First-principles data

compound, space group, method, result
ZrCa4N3, #166, "r2SCAN, from the optical spectrum", plasma frequency of the conduction electrons 3.08 eV
Sc4Ca3O8, #166, r²SCAN, plasma energy (minimum over polarisation directions) 3.53 eV; ratio of the second-largest to the largest principal plasma energy 1; solar absorptance α_s (flat surface) 52 %; light transmittance τ_v of a layer of thickness 10 nm under daylight illumination 95 %; Q_LSP (−ε′/ε″) at 633 nm 0.55; reflectivity at 633 nm 34 %
Ca2GeSe4(100) slab, #62, r²SCAN, γ_surf 0.46 J m⁻²
Mg6GeSb(102) slab, #129, r2SCAN+rVV10, γ_surf 0.73 J m⁻²